Compound  Space group  System  Method  Result
Ir2Al3  P-4c2  start: r²SCAN  G₀W₀@r2SCAN  lifetime of electrons at 2 eV by G0W0 12.0 fs; inelastic mean free path of electrons at 2 eV by G0W0 5.6 nm; lifetime of holes at 2 eV by G0W0 5.8 fs; inelastic mean free path of holes at 2 eV by G0W0 0.9 nm; inelastic mean free path of electrons at 5 eV by G0W0 2.0 nm
Au2Ag3Sb  P-62m, no. 189  -  G₀W₀@r2SCAN  lifetime of electrons at 2 eV by G0W0 13.3 fs; inelastic mean free path of electrons at 2 eV by G0W0 13.7 nm; inelastic mean free path of electrons at 5 eV by G0W0 3.1 nm; lifetime of holes at 2 eV by G0W0 14.9 fs; inelastic mean free path of holes at 2 eV by G0W0 10.8 nm
Al3Mg  Pm-3m, no. 221  -  G₀W₀@r2SCAN  lifetime of electrons at 2 eV by G0W0 10.7 fs; inelastic mean free path of electrons at 2 eV by G0W0 16.3 nm; inelastic mean free path of electrons at 5 eV by G0W0 3.7 nm; lifetime of holes at 2 eV by G0W0 9.0 fs; inelastic mean free path of holes at 2 eV by G0W0 10.8 nm
TaSiAs  P4/nmm, no. 129  -  G₀W₀@r2SCAN  lifetime of electrons at 2 eV by G0W0 12.5 fs; inelastic mean free path of electrons at 2 eV by G0W0 6.0 nm; inelastic mean free path of electrons at 5 eV by G0W0 1.3 nm; lifetime of holes at 2 eV by G0W0 13.0 fs; inelastic mean free path of holes at 2 eV by G0W0 6.8 nm
Ga2SiAs  P-4m2, no. 115  -  G₀W₀@r2SCAN  lifetime of electrons at 2 eV by G0W0 24.1 fs; inelastic mean free path of electrons at 2 eV by G0W0 13.8 nm; inelastic mean free path of electrons at 5 eV by G0W0 2.0 nm; lifetime of holes at 2 eV by G0W0 3.1 fs; inelastic mean free path of holes at 2 eV by G0W0 1.9 nm
palladium monogermanide  Cmcm, no. 63  -  G₀W₀@r2SCAN  lifetime of electrons at 2 eV by G0W0 14.1 fs; inelastic mean free path of electrons at 2 eV by G0W0 13.4 nm; inelastic mean free path of electrons at 5 eV by G0W0 1.8 nm; lifetime of holes at 2 eV by G0W0 12.7 fs; inelastic mean free path of holes at 2 eV by G0W0 4.7 nm
rock salt lutetium bismuthide  Fm-3m, no. 225  -  G₀W₀@r2SCAN  lifetime of electrons at 2 eV by G0W0 14.7 fs; inelastic mean free path of electrons at 2 eV by G0W0 10.1 nm; inelastic mean free path of electrons at 5 eV by G0W0 1.8 nm; lifetime of holes at 2 eV by G0W0 14.8 fs; inelastic mean free path of holes at 2 eV by G0W0 6.4 nm
ordered CuGeAs0.5P1.5  Pmn2_1, no. 31  start: r²SCAN  G₀W₀@r2SCAN  lifetime of electrons at 2 eV by G0W0 16.2 fs; inelastic mean free path of electrons at 2 eV by G0W0 7.5 nm; lifetime of holes at 2 eV by G0W0 3.1 fs; inelastic mean free path of holes at 2 eV by G0W0 0.9 nm; inelastic mean free path of electrons at 5 eV by G0W0 1.3 nm
CuHgZn  Imma  start: r²SCAN  G₀W₀@r2SCAN  lifetime of electrons at 2 eV by G0W0 20.8 fs; inelastic mean free path of electrons at 2 eV by G0W0 23.9 nm; lifetime of holes at 2 eV by G0W0 18.8 fs; inelastic mean free path of holes at 2 eV by G0W0 12.0 nm; inelastic mean free path of electrons at 5 eV by G0W0 5.4 nm
Cu2AuGa8  P4/mmm  start: r²SCAN  G₀W₀@r2SCAN  lifetime of electrons at 2 eV by G0W0 12.4 fs; inelastic mean free path of electrons at 2 eV by G0W0 12.3 nm; lifetime of holes at 2 eV by G0W0 10.2 fs; inelastic mean free path of holes at 2 eV by G0W0 8.6 nm; inelastic mean free path of electrons at 5 eV by G0W0 3.5 nm
perovskite NiLiH3  -  -  G₀W₀@r2SCAN  lifetime of electrons at 2 eV by G0W0 3.2 fs; inelastic mean free path of electrons at 2 eV by G0W0 3.5 nm; inelastic mean free path of electrons at 5 eV by G0W0 1.7 nm; lifetime of holes at 2 eV by G0W0 8.9 fs; inelastic mean free path of holes at 2 eV by G0W0 1.3 nm
Cu5Te4  Pmm2, no. 25  start: r²SCAN  G₀W₀@r2SCAN  lifetime of electrons at 2 eV by G0W0 17.0 fs; inelastic mean free path of electrons at 2 eV by G0W0 6.8 nm; lifetime of holes at 2 eV by G0W0 4.3 fs; inelastic mean free path of holes at 2 eV by G0W0 0.7 nm; inelastic mean free path of electrons at 5 eV by G0W0 1.0 nm
Y2CaS3  P6_3/mmc, no. 194  start: r²SCAN  G₀W₀@r2SCAN  lifetime of electrons at 2 eV by G0W0 4.3 fs; inelastic mean free path of electrons at 2 eV by G0W0 1.9 nm; inelastic mean free path of electrons at 5 eV by G0W0 0.4 nm
In2Ti  P6/mmm, no. 191  -  G₀W₀@r2SCAN  lifetime of electrons at 2 eV by G0W0 2.7 fs; inelastic mean free path of electrons at 2 eV by G0W0 0.9 nm; inelastic mean free path of electrons at 5 eV by G0W0 1.2 nm; lifetime of holes at 2 eV by G0W0 3.9 fs; inelastic mean free path of holes at 2 eV by G0W0 2.5 nm
SnAg2Cu2  R-3m, no. 166  -  G₀W₀@r2SCAN  lifetime of electrons at 2 eV by G0W0 21.9 fs; inelastic mean free path of electrons at 2 eV by G0W0 19.7 nm; inelastic mean free path of electrons at 5 eV by G0W0 4.4 nm; lifetime of holes at 2 eV by G0W0 24.1 fs; inelastic mean free path of holes at 2 eV by G0W0 11.4 nm
Y2TiN3  P63/mmc  start: r²SCAN  G₀W₀@r2SCAN  lifetime of electrons at 2 eV by G0W0 2.6 fs; inelastic mean free path of electrons at 2 eV by G0W0 0.7 nm; lifetime of holes at 2 eV by G0W0 23.4 fs; inelastic mean free path of holes at 2 eV by G0W0 3.6 nm; inelastic mean free path of electrons at 5 eV by G0W0 1.1 nm
L12 TiZn3  Pm-3m  start: r²SCAN  G₀W₀@r2SCAN  lifetime of electrons at 2 eV by G0W0 4.5 fs; inelastic mean free path of electrons at 2 eV by G0W0 1.1 nm; lifetime of holes at 2 eV by G0W0 3.6 fs; inelastic mean free path of holes at 2 eV by G0W0 3.2 nm; inelastic mean free path of electrons at 5 eV by G0W0 0.9 nm
Zr3CaS6  C2/m, no. 12  start: r²SCAN  G₀W₀@r2SCAN  lifetime of electrons at 2 eV by G0W0 1.5 fs; inelastic mean free path of electrons at 2 eV by G0W0 0.7 nm; lifetime of holes at 2 eV by G0W0 18.9 fs; inelastic mean free path of holes at 2 eV by G0W0 5.7 nm; inelastic mean free path of electrons at 5 eV by G0W0 0.5 nm
Sc2HfTi6  P6/mmm  start: r²SCAN  G₀W₀@r2SCAN  lifetime of electrons at 2 eV by G0W0 4.9 fs; inelastic mean free path of electrons at 2 eV by G0W0 0.9 nm; lifetime of holes at 2 eV by G0W0 1.9 fs; inelastic mean free path of holes at 2 eV by G0W0 0.5 nm; inelastic mean free path of electrons at 5 eV by G0W0 0.2 nm
Pd2NiTi  Cmcm, no. 63  start: r²SCAN  G₀W₀@r2SCAN  lifetime of electrons at 2 eV by G0W0 4.1 fs; inelastic mean free path of electrons at 2 eV by G0W0 1.1 nm; lifetime of holes at 2 eV by G0W0 6.9 fs; inelastic mean free path of holes at 2 eV by G0W0 1.1 nm; inelastic mean free path of electrons at 5 eV by G0W0 0.9 nm
Sc3Se4  C2/m, no. 12  start: r²SCAN  G₀W₀@r2SCAN  lifetime of electrons at 2 eV by G0W0 1.7 fs; inelastic mean free path of electrons at 2 eV by G0W0 0.2 nm; lifetime of holes at 2 eV by G0W0 20.6 fs; inelastic mean free path of holes at 2 eV by G0W0 6.5 nm; inelastic mean free path of electrons at 5 eV by G0W0 1.1 nm
Hf2CN  I41/amd  start: r²SCAN  G₀W₀@r2SCAN  lifetime of electrons at 2 eV by G0W0 9.6 fs; inelastic mean free path of electrons at 2 eV by G0W0 9.6 nm; lifetime of holes at 2 eV by G0W0 21.1 fs; inelastic mean free path of holes at 2 eV by G0W0 12.6 nm; inelastic mean free path of electrons at 5 eV by G0W0 1.4 nm
CuHf  P4/nmm, no. 129  -  G₀W₀@r2SCAN  lifetime of electrons at 2 eV by G0W0 9.6 fs; inelastic mean free path of electrons at 2 eV by G0W0 3.0 nm; inelastic mean free path of electrons at 5 eV by G0W0 0.7 nm; lifetime of holes at 2 eV by G0W0 6.3 fs; inelastic mean free path of holes at 2 eV by G0W0 1.8 nm
Hf4LiS7  R3m, no. 160  start: r²SCAN  G₀W₀@r2SCAN  lifetime of electrons at 2 eV by G0W0 4.8 fs; inelastic mean free path of electrons at 2 eV by G0W0 2.0 nm; inelastic mean free path of electrons at 5 eV by G0W0 0.7 nm
Rh2Fe3  I4/mmm, no. 139  start: r²SCAN  G₀W₀@r2SCAN  lifetime of electrons at 2 eV by G0W0 2.7 fs; inelastic mean free path of electrons at 2 eV by G0W0 0.8 nm; lifetime of holes at 2 eV by G0W0 8.1 fs; inelastic mean free path of holes at 2 eV by G0W0 2.0 nm; inelastic mean free path of electrons at 5 eV by G0W0 1.2 nm; ratio of majority to minority electrons' paths at 2 eV by G0W0 37.3
tin monophosphide  I4mm, no. 107  -  G₀W₀@r2SCAN  lifetime of electrons at 2 eV by G0W0 18.0 fs; inelastic mean free path of electrons at 2 eV by G0W0 15.7 nm; inelastic mean free path of electrons at 5 eV by G0W0 2.7 nm; lifetime of holes at 2 eV by G0W0 16.2 fs; inelastic mean free path of holes at 2 eV by G0W0 13.6 nm
MgYSeS  Cmcm, no. 63  start: r²SCAN  G₀W₀@r2SCAN  lifetime of electrons at 2 eV by G0W0 3.5 fs; inelastic mean free path of electrons at 2 eV by G0W0 1.3 nm; inelastic mean free path of electrons at 5 eV by G0W0 0.6 nm
L10 IrTa  -  start: r²SCAN  G₀W₀@r2SCAN  lifetime of electrons at 2 eV by G0W0 8.3 fs; inelastic mean free path of electrons at 2 eV by G0W0 3.5 nm; lifetime of holes at 2 eV by G0W0 8.6 fs; inelastic mean free path of holes at 2 eV by G0W0 4.4 nm; inelastic mean free path of electrons at 5 eV by G0W0 1.1 nm
CoMoP  Pnma, no. 62  start: r²SCAN  G₀W₀@r2SCAN  lifetime of electrons at 2 eV by G0W0 4.4 fs; inelastic mean free path of electrons at 2 eV by G0W0 1.2 nm; lifetime of holes at 2 eV by G0W0 4.6 fs; inelastic mean free path of holes at 2 eV by G0W0 0.6 nm; inelastic mean free path of electrons at 5 eV by G0W0 0.8 nm
TaW  Fd-3m  -  G₀W₀@r2SCAN  lifetime of electrons at 2 eV by G0W0 15.5 fs; inelastic mean free path of electrons at 2 eV by G0W0 12.1 nm; inelastic mean free path of electrons at 5 eV by G0W0 1.1 nm; lifetime of holes at 2 eV by G0W0 5.0 fs; inelastic mean free path of holes at 2 eV by G0W0 1.7 nm
SnAu2  P-3m1, no. 164  -  G₀W₀@r2SCAN  lifetime of electrons at 2 eV by G0W0 12.0 fs; inelastic mean free path of electrons at 2 eV by G0W0 18.3 nm; inelastic mean free path of electrons at 5 eV by G0W0 3.8 nm; lifetime of holes at 2 eV by G0W0 12.0 fs; inelastic mean free path of holes at 2 eV by G0W0 14.7 nm
ZnCuSi  P6_3/mmc, no. 194  -  G₀W₀@r2SCAN  lifetime of electrons at 2 eV by G0W0 9.7 fs; inelastic mean free path of electrons at 2 eV by G0W0 9.7 nm; inelastic mean free path of electrons at 5 eV by G0W0 2.5 nm; lifetime of holes at 2 eV by G0W0 12.0 fs; inelastic mean free path of holes at 2 eV by G0W0 10.5 nm